| formula | case | method | remark | result |
|---|---|---|---|---|
| a Ga vacancy near the interface of Al2O3 on GaN(0001) | 1.6 Å into the GaN from interface 2, the N face, (000-1), of GaN against Al2O3, at a site bonded to 4 N | HISS | one site in one model; the same calculation in HSE06 missed its lab check | transition level above valence band of GaN (-1/-2) 2.44 eV |
| vacant N site near the interface of SiO₂ on both polar faces of GaN | 1.3 Å inside GaN from its Ga-polar (0001) interface with SiO₂ (interface 1), bonded to 4 Ga | HSE | one site in one model; one charge is only metastable; this method missed its lab check | transition level above valence band of GaN (-2/-3) 4.22 eV; transition level below conduction band of GaN (-2/-3) -1.01 eV; transition level above valence band of amorphous SiO2 (-2/-3) 5.25 eV; transition level below conduction band of amorphous SiO2 (-2/-3) 2.22 eV |
| twofold-coordinated N with a dangling bond (bonded to two Si) near Si₃N₄/GaN interfaces on polar GaN faces | 3.3 Å inside the a-Si₃N₄ layer, measured from interface 1 with the Ga-face (0001) of GaN | TASK | one site in one model; one charge is only metastable; the glass itself may hold the carrier; the same calculation in HSE06 missed its lab check | transition level above valence band of GaN (+1/0) -0.61 eV |
| an N vacancy with added F near the interface of pseudomorphic Al0.25Ga0.75N on GaN(0001) | 1.6 Å into the GaN from interface 1, the Ga face, (0001), of GaN against Al0.25Ga0.75N | HSE | one site in one model; this method missed its lab check | transition level above valence band of GaN (+2/0) 2.68 eV |